ordered Mg₀.₈Hg₀.₂Se (space group R3m) | r²SCAN with spin-orbit coupling | share of Rashba's pattern in the conduction edge's spins in r2SCAN 100 % | share of the conduction edge's spins on one axis in r2SCAN 50 % | overall share of the conduction edge's spins on one axis in r2SCAN 50 % | valley splitting of the valence edge in r2SCAN 0.000 meV
Bi₂Ge₃O₉ (space group P6₃/m) | r²SCAN with spin-orbit coupling | share of Rashba's pattern in the conduction edge's spins in r2SCAN 0.00 % | valley splitting of the valence edge in r2SCAN 0.000 meV
Bi₂₈Mo₂O₄₇ (space group P1) | r²SCAN with spin-orbit coupling | share of Rashba's pattern in the conduction edge's spins in r2SCAN 30 % | share of the conduction edge's spins on one axis in r2SCAN 99 % | overall share of the conduction edge's spins on one axis in r2SCAN 83 % | valley splitting of the valence edge in r2SCAN 0.000 meV
chalcopyrite magnesium germanium phosphide | r²SCAN with spin-orbit coupling | share of Rashba's pattern in the conduction edge's spins in r2SCAN 0.00 % | share of the conduction edge's spins on one axis in r2SCAN 50 % | overall share of the conduction edge's spins on one axis in r2SCAN 50 % | valley splitting of the valence edge in r2SCAN 0.000 meV
MgZn₂Te₃ (space group Cc) | r²SCAN with spin-orbit coupling | share of Rashba's pattern in the conduction edge's spins in r2SCAN 0.00 % | valley splitting of the valence edge in r2SCAN 0.000 meV
SrCu₂O₂ (space group I4₁/amd) | r²SCAN with spin-orbit coupling | share of Rashba's pattern in the conduction edge's spins in r2SCAN 0.00 % | valley splitting of the valence edge in r2SCAN 0.000 meV